Simulation summary

r²SCAN+rVV10 gives I41md TaAs(103) on Fm-3m CaF2(111) (remark: this method failed a lab check: work of separation) a work of separation of 0.585 J/m².

r²SCAN+rVV10 with HSE06 band edges gives P63/m Ti3Se4(10-10) on C2/m As2Te3(001) (remark: this method failed a lab check: a barrier's change between two metals on one substrate) an electron barrier of 0.231 eV and a hole barrier of 0.434 eV.